Simulation summary

DFT-r2SCAN gives Al5PAs3Sb [Imm2] (Imm2 order with 40% unlike pairs) a relative energy taking the Imm2 atomic ordering with 20% unlike-species pairs as zero of -1.121 meV atom⁻¹.